DFT results

Crystal & Space group & Functional & Result \\
\hline
Sr$_2$Pt$_6$GaB & No. 166 & DFT (r2SCAN) & ε$_1$ at 633 nm -2.8; dielectric loss factor ε″ at 633 nm wavelength 23 \\
CaAu5Al2 & Immm & DFT (r2SCAN) & unscreened intraband plasma energy 5.90 eV; minimum unscreened plasma energy over polarizations 5.47 eV; lowest plasmon energy 11.31 eV; LSPR quality factor −ε′/ε″ (λ = 633 nm) 0.99; solar absorptance at zero transmittance 24 %; VLT (10 nm film) 26 % \\